Simulation summary

When Na3TbMo2O6 [C2/m] is calculated with r²SCAN+U, the bulk modulus B is 101 GPa.

When Y$_{2}$VRu$_{3}$ [P6$_{3}$/mmc, no. 194] is calculated with r2SCAN, the interband contribution to ε$_{2}$ at 3 eV is 19 and the interband contribution to ε$_{2}$ at 5 eV is 8.4.

We ran r²SCAN+rVV10 shifted to the HSE06 gap on Rb$_{3}$At$_{2}$Br [Immm, no. 71] and found that its refractive index in the long-wavelength limit is 1.73, its optical permittivity ε$_{opt}$ is 3.01, its index of refraction at 589 nm is 1.78, its long-wavelength birefringence is 0.004, its birefringence Δn at 589 nm is 0.004 and its Abbe no. is 23.

We ran r²SCAN+U on CaLaV$_{2}$O$_{6}$ [Pm, no. 6] and found that its C46 is -4.9 GPa.

When ordered Hf$_{0.5}$Zr$_{0.5}$Zn [P4/mmm, no. 123] is calculated with r2SCAN (remark: metallic, and in good metals electrons carry most of the heat), the electron thermal conductivity k$_{e}$ at 300 K (WF law) is 31 W/(m·K), the B/G is 2.24, the v$_{l}$ is 4.55 km/s, the transverse sound velocity is 2.41 km/s, the mean acoustic wave velocity is 2.69 km/s, the Debye temperature T$_{D}$ is 305 K and the minimal lattice thermal conductivity (k$_{min}$) is 0.76 W/(m·K).

We ran r²SCAN + spin-orbit coupling on C$_{12}$H$_{24}$Br$_{2}$N$_{6}$S$_{3}$Zn [R3, no. 146] and found that its valence-band spin splitting is 12 meV, its linear spin-splitting coefficient for holes is 0.08 eV Å and its conduction-band spin splitting is 0.00 meV.

We ran r²SCAN+rVV10 on Cs$_{2}$SrUSe$_{4}$ [P2/m, no. 10] and found that its volume per atom is 34.7 Å^3/atom.

When C$_{6}$H$_{10}$CoO$_{6}$ [C2/c, no. 15] is calculated with r²SCAN+U+rVV10, the average electron effective mass is 14.00 m₀.

When Zr$_{6}$NiC$_{4}$ [Cmcm, no. 63] is calculated with r2SCAN, the DOS at E$_{F}$ is 0.29 per eV per atom.

We ran r2SCAN on Sr4MgAu [P21/m] and found that its plasma frequency is 2.19 eV, its rms electron group velocity at E$_{F}$ is 3.02 ×10⁵ m/s, its ρ·λ is 33.6 ×10⁻¹⁶ Ω m², its ħω_p,min is 1.91 eV, its maximum plasma frequency is 2.49 eV and its ρλ along the most favorable axis is 25.8 ×10⁻¹⁶ Ω m².

When Pd$_{2}$PtZn$_{2}$ [Cmmm, no. 65] is calculated with r2SCAN, the average QTAIM atomic volume of Pd is 17.4 Å^3, the average QTAIM atomic volume of Pt is 18.1 Å^3 and the average QTAIM atomic volume of Zn is 10.2 Å^3.

We ran r2SCAN on La$_{3}$Rh$_{2}$Zn$_{4}$ [C2/m, no. 12] and found that its DOS at E$_{F}$ is 0.65 per eV per atom.

We ran r2SCAN on YMg9Ag3 [C2/m] and found that its bulk modulus B is 53 GPa.

We ran r2SCAN on Hf$_{4}$SiC$_{2}$As [P$\bar{6}$m2, no. 187] and found that its V$_{zz}$(Si) is -8.21 ×10²¹ V/m², its (V$_{xx}$ − V$_{yy}$)/V$_{zz}$ at the Si site is 0.00, its V$_{zz}$(C) is 0.11 ×10²¹ V/m², its (V$_{xx}$ − V$_{yy}$)/V$_{zz}$ at the C site is 0.00, its V$_{zz}$(As) is -2.20 ×10²¹ V/m² and its (V$_{xx}$ − V$_{yy}$)/V$_{zz}$ at the As site is 0.00.

When Tl2YGaI6 [R3] is calculated with r²SCAN+rVV10, the mean atoms-in-molecules (AIM) charge on Tl is 0.63 e, the mean atoms-in-molecules (AIM) charge on Y is 1.97 e, the mean atoms-in-molecules (AIM) charge on Ga is 0.59 e and the mean atoms-in-molecules (AIM) charge on I is -0.64 e.

When Zr$_{7}$Co$_{2}$Pt$_{2}$ [Imm2, no. 44] is calculated with r2SCAN, the V$_{zz}$(Co) is 5.89 ×10²¹ V/m², the (V$_{xx}$ − V$_{yy}$)/V$_{zz}$ at the Co site is 0.43, the magnitude of the Co quadrupole coupling constant is 59.8 MHz and the highest Co NQR frequency is 12.6 MHz.

When Tl3ThF7 [Cmcm] is calculated with r²SCAN shifted to the HSE06 gap, the lowest photon energy with direct absorption coefficient α$_{dir}$ ≥ 1 μm⁻¹ is 4.08 eV, the computed optical absorption onset relative to E$_{g}$ is 0.01 eV, the lowest photon energy with direct absorption coefficient α$_{dir}$ ≥ 10 μm⁻¹ is 4.24 eV, the direct optical absorption coefficient α at λ = 589 nm is 0.00 per μm and the theoretical maximum power conversion efficiency of a 0.5 μm thick solar cell from direct absorption is 0.0 %.

When ThTiAsO [P4/nmm, no. 129] is calculated with r2SCAN, the volume per atom is 17.9 Å^3/atom.

When LaPt$_{2}$CuGa$_{2}$ [Cmmm, no. 65] is calculated with r2SCAN, the L* is 78, the a* value is 0.00, the color parameter b* is 9 and the chroma C* is 9.

We ran r2SCAN on PaGe$_{3}$ [Pm$\bar{3}$m, no. 221] and found that its mean atoms-in-molecules (AIM) charge on Pa is 1.54 e and its mean atoms-in-molecules (AIM) charge on Ge is -0.51 e.

When Na$_{3}$Ba$_{2}$UO$_{6}$ [C2/m, no. 12] is calculated with r²SCAN+U, the U-site μ$_{spin}$ magnitude (incl. SOC) is 0.84 μ_B and the total m$_{s}$ (with SOC) is 0.95 μB per formula unit.

We ran r2SCAN on Li$_{3}$Rh$_{2}$Zn [Fddd, no. 70] and found that its V$_{zz}$(Rh) is 4.45 ×10²¹ V/m², its (V$_{xx}$ − V$_{yy}$)/V$_{zz}$ at the Rh site is 0.67, its V$_{zz}$(Zn) is -5.05 ×10²¹ V/m², its (V$_{xx}$ − V$_{yy}$)/V$_{zz}$ at the Zn site is 0.45, its magnitude of the Zn quadrupole coupling constant is 14.9 MHz and its highest Zn NQR frequency is 4.31 MHz.

When CoRh2Ga4 [R-3m] is calculated with r2SCAN, the formation energy from the elements is -0.47 eV/atom.

We ran HSE06 on Cs2CoCl4 [Pnma] and found that its computed minimum direct energy gap is 4.72 eV.